Simulation summary

LiTaO3 (P4/mbm) | DFT (PBEsol) | energy relative to the R3c phase 90.59 meV atom⁻¹
paraelectric LN | DFT-LDA (remark: doubtful: it includes the strain energy of another functional's geometry) | energy relative to the R3c phase 25.47 meV atom⁻¹
O₃RuTi (R3̄) | revTPSS (remark: doubtful: it includes the strain energy of another functional's geometry) | energy relative to the R3c phase 122.1 meV atom⁻¹
BiScO3 (P4mm) | DFT (PBE) | energy relative to the R3c phase 82.47 meV atom⁻¹